At the DFT-r2SCAN level, the (10-10) surface of Al3 Hf2 Ir1 (P63/mmc, #194) (film thickness 4.5 Å) shows a surface energy of 1.90 J/m².

According to MS1, the (100) surface of Pd3Ni (I4/mmm) (5.7 Å film) (remark: doubtful: it includes the strain energy of another functional's geometry) has a surface energy of 1.70 J/m².

At the DFT-r2SCAN level, the (0001) surface of Ag3Te (P63/mmc) (9.5 Å film) shows a surface energy of 0.62 J/m².

According to HSEsol, the (100) surface of B1 In2 Sb3 (I-4m2, #119) (film thickness 6.4 Å) (remark: doubtful: it includes the strain energy of another functional's geometry) has a surface energy of 0.54 J/m².

According to HSE12, the (11-20) surface of Al3 Pt1 Ru4 Ti2 (R3m, #160) (film thickness 6.4 Å) (remark: doubtful: it includes the strain energy of another functional's geometry) has a surface energy of 2.81 J/m².

According to DFT-HSE06, the (100) surface of W5Mo4 (C2/m) (9.4 Å film) (remark: doubtful: it includes the strain energy of another functional's geometry) has a surface energy of 4.32 J/m².

According to DFT-HSE06, the (100) surface of Au7 Ca3 Pd2 (C2/m, #12) (film thickness 9.0 Å) (remark: doubtful: it includes the strain energy of another functional's geometry) has a surface energy of 0.87 J/m².

At the DFT-PBEsol level, the (010) surface of Cu1 Ga1 Zn3 (Cmcm, #63) (film thickness 17.2 Å) shows a surface energy of 1.12 J/m².

At the EAM (force field) level, the (110) surface of Co1 Fe6 (I4/mmm, #139) (film thickness 9.9 Å) shows a surface energy of 1.53 J/m².

At the r2SCAN+SOC level, the (100) surface of Mo3 V3 W2 (Immm, #71) (film thickness 6.1 Å) shows a surface energy of 3.53 J/m².

According to HSEsol, the (100) surface of Bi1 In1 Sn1 (I4mm, #107) (film thickness 5.4 Å) (remark: doubtful: it includes the strain energy of another functional's geometry) has a surface energy of 0.35 J/m².

At the DFT-HSE06 level, the (001) surface of Ag8 Al1 (I4/mmm, #139) (film thickness 8.1 Å) (remark: doubtful: it includes the strain energy of another functional's geometry) shows a surface energy of 0.94 J/m².

According to PET-MAD-S 1.6 (machine-learned potential), the (110) surface of Ba1 Cu1 Ga2 (Cmcm, #63) (film thickness 7.8 Å) has a surface energy of 0.93 J/m².

According to DFT-r2SCAN, the (010) surface of Ni1 Se4 V2 (C2/m, #12) (film thickness 8.3 Å) has a surface energy of 0.61 J/m².

According to r2SCAN+D3(BJ)+SOC, the (010) surface of Cd4 Hg1 Se1 Te4 (Cm, #8) (film thickness 9.1 Å) (remark: doubtful: it includes the strain energy of another functional's geometry) has a surface energy of 0.34 J/m².

According to DFT (LDA), the (110) surface of Ge2 S1 Te1 (P21/m, #11) (film thickness 13.1 Å) (remark: doubtful: it includes the strain energy of another functional's geometry) has a surface energy of 0.45 J/m².